1. O3-sodium cobalt oxide, -1% uniaxial strain along [1-100]: DFT (PBEsol) energy relative to the unstrained cell 0.865 meV/atom, uniaxial stress, positive in tension -2.817 GPa
2. tetragonal Pd<sub>6</sub>FeSb (P4/mmm, tetragonal), +3% biaxial strain in the (001) plane: SevenNet-0 (machine-learned potential) energy relative to the unstrained cell 9.033 meV/atom, mean in-plane stress, positive in tension 2.567 GPa
3. Ti4CoAl3 (Cm), +1% biaxial strain in the (001) plane: PET-OMat-S (machine-learned potential) energy relative to the unstrained cell 1.404 meV/atom, mean in-plane stress, positive in tension 1.469 GPa
4. Mg5TeSe4 (Immm), +1% biaxial strain in the (100) plane: CHGNet 0.3.0 (machine-learned potential) energy relative to the unstrained cell 1.249 meV/atom, mean in-plane stress, positive in tension 0.864 GPa